DFT results

According to PBEsol, GaAl2BN4 (100) (I-4) (10.6 Å thick layer) (remark: doubtful: a missing or small moment may come from starting with too little spin, or none) has an ionization potential (IP) of 5.88 eV. At the PBEsol+D3 level, Ga3N2P (010) (Cmc21) (8.8 Å thick layer) shows an ionization potential (IP) of 5.39 eV.